Calculated properties

| Formula | Symmetry | Method | Calculated E_g (direct) [eV] | Calculated SOC-corrected band gap [eV] |
|---|---|---|---|---|
| C12H12BiCl3N2 | P-1 | r²SCAN+rVV10 | 3.51 | 3.26 |